Compound, Space group, System, Method, Remark, Theoretical band-gap energy [eV]
RuRhCdSn, F-43m, -, DFT (PBEsol), -, 0.00
SrWO4 (strontium tungstate), P2/c, -, DFT-LDA, -, 3.08
TaPO5, P4/nmm, fixed TaSbO5 cell, HSE06 hybrid DFT, -, 4.18
V4InSiC2, P-6m2, fixed V4InGaC2 cell, r²SCAN+D3(BJ)-ATM, -, 0.00
Mg2TaN3, Cmc2_1, -, DFT (PBEsol), -, 2.91
RbNaCd2P2, P4mm, -, DFT (PBEsol), -, 0.19
N2S3O2, C2/c, P = 6 GPa, HSE06+D3(BJ), -, 1.89
AgHSe, Aem2, -, HSE06+D3(BJ), doubtful: it relaxed to a cell whose proportions differ from the given one's by over 8%, 1.82
AuCu, P-6m2, -, HSE06 hybrid DFT, -, 0.00
AlSCl, P3m1, under uniaxial strain of +0.5% in the [1-100] direction, revTPSS, -, 3.85
Ti2W2Co2CuPt, Fmmm, -, r²SCAN+rVV10, -, 0.00
BaSr2Ga, P4mm, -, r2SCAN meta-GGA, -, 0.00